First-principles data

| Compound | Symmetry | Case | Method | Remark | Result | experiment |
|---|---|---|---|---|---|---|
| monoclinic Fe4ZnGa | C2/m | - | optB88-vdW | doubtful: it includes the strain energy of another functional's geometry | formation energy -0.06 eV atom⁻¹ | - |
| CuIn2S2Se2 | C2 | As substituting for Se, 1 in 10 | HSE06 hybrid DFT | - | ΔE_sub 0.40 eV | - |
| Ti2GaN | - | (11-20)-oriented slab, thickness ≈ 9 Å, indices referred to the ordered cell, Fe substituted for the outermost Ti | HSEsol | - | computed band gap 0.00 eV | - |
| trigonal MgIrP | P31m | neutral V_P (next to 6 Ir and 3 Mg), 27-atom simulation cell | DFT-LDA | - | density of states within about 0.4 eV of the Fermi energy 0.266 states/eV per atom | - |
| tetragonal CaBiO2I | I4mm | (1 0 0) face, 6.0 Å slab | r2SCAN+D3(BJ) | - | E_vac − E_CBM 3.42 eV | - |
| InAlPSb | R3m | (11-20) surface, 6.3 Å film | GGA-PBEsol | - | VBM depth below vacuum 5.02 eV | - |
| monoclinic Nb6Mo5Al | C2/m | Sc_Nb (next to 2 Al, 6 Mo and 6 Nb), 1 of 12 replaced | r2SCAN+SOC | doubtful: it includes the strain energy of another functional's geometry | ΔE_sub 0.62 eV | - |
| TiSe2 (titanium diselenide) | - | (001)-oriented slab, thickness ≈ 8 Å | WC | - | computed band gap 0.00 eV | - |
| trigonal BaSr2V3O9 | P-3m1 | - | r2SCAN meta-GGA | doubtful: the cells may be in different spin or electronic states, so their differences needn't come from the stated change | V/N 11.5 Å3/atom | - |
| TlHCl2 | P21/m | sheet, 3 layers | HISS+SOC | - | VBM depth below vacuum 7.67 eV | - |
| wurtzite mercury telluride | - | - | r2SCAN meta-GGA | - | unit-cell edge length a 4.644 angstrom; length of lattice vector c 7.630 angstrom; density 7.648 g cm⁻³; average nearest-neighbor distance 2.848 angstrom; avg. distance from Hg to its 4 NNs 2.850 angstrom | HgTe (coloradoite, F-43m): density 8.09 g/cm³ (calculated from X-ray cell) |
| tetragonal NbIr5Ga4 | P4/mmm | (1 1 0) face, 6.2 Å slab | r2SCAN meta-GGA | - | WF 4.88 eV | - |
| tetragonal La3V2N6 | I4/mmm | (1 0 1) face, 11.4 Å slab | HSEsol | - | computed band gap 0.00 eV | - |
| rhombohedral InCoF6 | R-3 | - | r2SCAN+SOC | - | largest on-site spin moment 3.242 μ_B; largest absolute orbital contribution to an atom's magnetic moment 0.211 μ_B | - |
| cubic Ba2P | Fd-3m | - | PET-OMAD-S (machine-learned potential) | - | G_VRH 24.63 GPa; VRH Young's modulus 57.58 GPa; elastic stiffness coefficient c11 73.22 GPa; elastic stiffness coefficient c12 6.90 GPa; elastic stiffness coefficient c44 20.15 GPa; Poisson's ratio (Voigt–Reuss–Hill average) 0.169 | - |
| rhombohedral LaAuSTe | R-3m | - | optB86b-vdW | doubtful: it includes the strain energy of another functional's geometry | formation energy -1.27 eV atom⁻¹ | - |
| La6In2Al | P-62m | - | GGA-PBEsol | - | formation energy -0.30 eV atom⁻¹ | - |
| trigonal Si3GeSn2 | P3m1 | Pb_Si (site 5 of 6), 1 of 18 replaced | HSE06 hybrid DFT | - | density of states within about 0.4 eV of the Fermi energy 0.129 states/eV per atom | - |
| orthorhombic Cd2ZnSeTe2 | Cmc2_1 | (0 1 0) face, 11.4 Å slab | r2SCAN meta-GGA | - | γ_surf 0.27 J m⁻² | - |
| TiV3N | P4/mmm | - | PET-OMAD-S (machine-learned potential) | - | K_0 199 GPa | - |
| trigonal Hf3Sn2S7Se3 | P3m1 | Bi_Se (site 1 of 3), 1 of 9 replaced | r2SCAN+D3(BJ) | - | computed ε(lowest unoccupied) − ε(highest occupied) 0.000 eV | - |
| Cu6ZnGa | P-6m2 | neutral Cu vacancy (site 2 of 2), 24-atom cell, from the pure elements | HSE06 hybrid DFT | doubtful: it includes the strain energy of another functional's geometry | ΔE_f 0.74 eV | - |
| trigonal Hf2TiSe6 | P-31m | 2D sheet, 4-layer stack | HSE06+D3 | doubtful: the result may have an error that comes from the set-up or the analysis | E_vac − E_CBM 5.08 eV | - |
| monoclinic ordered Sn0.1875Ge0.8125 | Cm | neutral V_Ge (site 4 of 13), Ge-rich limit, 48-atom supercell | GGA-PBEsol | doubtful: a reported test of magnetic order or of stability may not show what is said of it | ΔE_f -0.45 eV | - |
| In3GaAl2N6 | R3 | neutral In vacancy, 24-atom cell | mTASK | - | M_tot per cell 3 μ_B; largest on-site spin moment 0.638 μ_B | - |
| L12 VPd3 | - | (1 1 1) face, 4.4 Å slab | HSE06 hybrid DFT | - | WF 4.76 eV | - |
| Sr2MgGa3Al4 | C222 | - | v2-sregTM | - | density of states within about 0.4 eV of the Fermi energy 0.273 states/eV per atom | - |
| orthorhombic Y3Ir2Pd | Cmmm | - | HISS | - | K_0 126 GPa | - |
| HfSnGe2O8 | Imm2 | (010) surface, 9.9 Å film | r2SCAN meta-GGA | - | VBM depth below vacuum 7.36 eV | - |
| monoclinic ordered In0.25Al0.75As0.75Sb0.25 | Pm | Be_Al (next to 4 As), 1 of 12 replaced | optPBE-vdW | doubtful: it includes the strain energy of another functional's geometry | ΔE_sub 1.10 eV | - |
| V2Nb3Ta2C7 | R3m | N substituting for C (site 5 of 7), 14.3% N | optB88-vdW | - | density of states within about 0.4 eV of the Fermi energy 0.476 states/eV per atom | - |
| pyrite-type zinc peroxide | - | (0 0 1) face, 7.3 Å slab | HSE06 hybrid DFT | - | VBM depth below vacuum 6.08 eV | - |